r²SCAN + Landauer transport gives fcc Ir(111) leads across roughly 20 Å of liquid-quenched TaN (selected as lowest-energy of 3 small samples, stacking from the bottom, close-packed rows parallel, aligned leads) (remark: this method missed its lab check on sharp joins of pure metals; a learned potential made the glass) a resistance–area product (RA) of 9.18 fΩ m², a mean electron reflectance of 94.6 % and a ballistic Landauer conductance per unit area of 0.1031 ×10¹⁵ S/m².
r²SCAN predicts that a vacant aluminum site (VAl) in monoclinic CuAl (C2/m, #12) (β = 125°) (remark: this method missed its lab check on diffusion in compounds; its lowest form is Cu vacancy plus Cu on Al's site; the path runs obliquely to this direction) has a migration energy Em (∥ c) of 1.13 eV, an activation energy for diffusion along c (formation + migration), stoichiometric crystal at 300 °C of 1.98 eV and a migration barrier along the c axis relative to the lowest metastable state on the path of 0.98 eV.